Simulation summary

Within Boltzmann equation in r²SCAN, Li2ZnSiO4 (I-42m) (temperature: 300) is found to have an isotropic average of the lattice thermal conductivity tensor at room temperature (Boltzmann transport, r2SCAN meta-GGA) of 19.22 W/m·K, a smallest principal value of the lattice thermal conductivity tensor at room temperature calculated with the r²SCAN functional of 11.77 W/m·K, a κ_L,max/κ_L,min (r2SCAN, 300 K) of 1.9, a mean relative phonon linewidth at room temperature (r2SCAN) of 1.0 % and a relative coherence contribution to the lattice thermal conductivity at room temperature (BTE, r2SCAN) of 2 %.

Within HSE06+D3, orthorhombic Sb(NH2)S (Immm, no. 71) is found to have a computed band gap of 0.72 eV.

Within r2SCAN, tetragonal NaInH4 (I4_1/a, no. 88) is found to have a frequency of the most intense Raman mode in the 1500–3000 cm⁻¹ range of 1644 cm⁻¹, a differential Raman cross-section per unit volume of the most intense peak between 1500 and 3000 cm⁻¹ of 1119.9 10⁻⁹ per cm and steradian, a total Raman dS/dΩ (non-LO modes, 1500–3000 cm⁻¹) of 1583.9 10⁻⁹ per cm and steradian and an area of the dominant Raman band in the 1500–3000 cm⁻¹ window normalised to the whole-spectrum area of 45 %.

tetragonal NaPb3Bi (I4mm, no. 107) was studied in r2SCAN, where its formation energy per atom equals -0.08 eV per atom.